{"formula": "PtPdSi2", "sg": "P21/m", "case": "ε = +2.4% along [001], all other strain components zero", "xc": "DFT-PBEsol", "N(E) within ~0.2 eV of EF [states/eV per atom]": 0.274, "strain energy [meV/atom]": 6.947, "σ (uniaxial, tension positive) [GPa]": 6.109}
{"formula": "IrPtGeSi", "sg": "Pm", "case": "+3% biaxial strain in the (001) plane", "xc": "BLYP", "N(E) within ~0.2 eV of EF [states/eV per atom]": 0.198}
{"formula": "Ti4VC5", "sg": "R-3m", "xc": "DFT-PBE", "N(E) within ~0.2 eV of EF [states/eV per atom]": 0.263}
{"formula": "NiCu2Zn", "sg": "P4/mmm", "xc": "DFT (r2SCAN)", "N(E) within ~0.2 eV of EF [states/eV per atom]": 0.269}
{"formula": "Sn3Pb3Si2", "sg": "Pmm2", "case": "pressurized to 2 GPa", "xc": "DFT-PBEsol", "N(E) within ~0.2 eV of EF [states/eV per atom]": 0.176}
{"formula": "TiPt3Si4", "sg": "Pm", "xc": "WC", "N(E) within ~0.2 eV of EF [states/eV per atom]": 0.559}
{"formula": "PdAg2Cu3Sn2", "sg": "Pm", "case": "under +4.5% shear between [010] and [001]", "xc": "DFT (r2SCAN)", "N(E) within ~0.2 eV of EF [states/eV per atom]": 0.288, "strain energy [meV/atom]": 3.715, "shearing stress [GPa]": 1.628}
{"formula": "WMo", "sg": "Cmmm", "xc": "DFT-PBE", "N(E) within ~0.2 eV of EF [states/eV per atom]": 0.541, "⟨vF⟩ [10⁵ m/s]": 7.521}